Crystal; Space group; Case; Theory; Result
C6 Ta5 V1; P3̄m1, no. 164; -1.5% uniaxial strain along [11-20]; DFT (PBE); "unit-cell edge length a 3.136 Å; c 15.37 Å; calculated density 13.16 g/cc; mean nearest-neighbor separation 2.198 Å; minimum first-shell distance around C 2.142 Å; longest center-to-vertex distance in the C coordination polyhedron 2.242 Å"
NaLaTi2O6; P4/mmm; at 9 GPa; DFT (PBE); "unit-cell edge length a 3.834 Å; c 7.767 Å; calculated density 5.143 g/cc; mean nearest-neighbor separation 2.067 Å; mean Ti-site bond distance (CN = 6) 1.932 Å"
ScGaAl4N6; Cm; -; DFT (PBEsol); "unit-cell edge length a 11.57 Å; lattice parameter b 3.184 Å; c 7.500 Å; calculated density 3.791 g/cc; mean nearest-neighbor separation 1.909 Å; lattice angle β of the conventional cell 103.5 °"
As1 Ga4 In1 Sb4; R3m, no. 160; +2% biaxial strain in the (0001) plane; DFT (PBEsol); "unit-cell edge length a 4.406 Å; c 52.49 Å; calculated density 5.396 g/cc; mean nearest-neighbor separation 2.643 Å; minimum first-shell distance around As 2.626 Å; longest center-to-vertex distance in the As coordination polyhedron 2.635 Å"
Hf1 N2 V1; P6̄m2, no. 187; -1.2% biaxial strain in the (0001) plane; DFT (PBEsol); "unit-cell edge length a 2.898 Å; c 5.327 Å; calculated density 11.03 g/cc; mean nearest-neighbor separation 2.108 Å; minimum first-shell distance around Hf 2.205 Å; longest center-to-vertex distance in the Hf coordination polyhedron 2.205 Å"
Cd1 O6 Ta1 V1; P1̄, no. 2; -; DFT (PBEsol); "unit-cell edge length a 5.171 Å; lattice parameter b 6.858 Å; c 7.330 Å; calculated density 6.484 g/cc; mean nearest-neighbor separation 1.835 Å"
Sr2HfTiO6; Amm2; -3% biaxial strain in the (001) plane; DFT (PBE); "unit-cell edge length a 7.761 Å; lattice parameter b 5.592 Å; c 5.958 Å; calculated density 6.391 g/cc; mean nearest-neighbor separation 2.066 Å; minimum first-shell distance around Hf 2.012 Å"
Ga1 In3 P2 Sb2; Cmm2, no. 35; at 3 GPa; DFT (PBEsol); "unit-cell edge length a 8.413 Å; lattice parameter b 8.509 Å; c 6.015 Å; calculated density 5.550 g/cc; mean nearest-neighbor separation 2.499 Å; minimum first-shell distance around Ga 2.389 Å"
Cr2 K2 O7 Sb2; C2/m, no. 12; -; PBE+U; "unit-cell edge length a 9.988 Å; lattice parameter b 6.268 Å; c 8.218 Å; lattice angle β of the conventional cell 91.00 °"
Co1 Pd1; P3m1, no. 156; -; DFT (PBE); "unit-cell edge length a 2.691 Å; c 12.81 Å; calculated density 10.26 g/cc; mean nearest-neighbor separation 2.560 Å; shortest interatomic distance involving Pd 2.614 Å"
Mo1 S2 Se2 Sn1; P3m1, no. 156; +1.6% biaxial strain in the (0001) plane; PBE+D3(BJ); "unit-cell edge length a 3.488 Å; c 12.04 Å; calculated density 5.720 g/cc; mean nearest-neighbor separation 2.567 Å; minimum first-shell distance around Sn 2.587 Å; longest center-to-vertex distance in the Sn coordination polyhedron 2.689 Å"
Li2CuAlAs2; R3m; at 10 GPa; DFT (PBEsol); "unit-cell edge length a 3.960 Å; c 19.46 Å; calculated density 4.792 g/cc; mean nearest-neighbor separation 2.354 Å"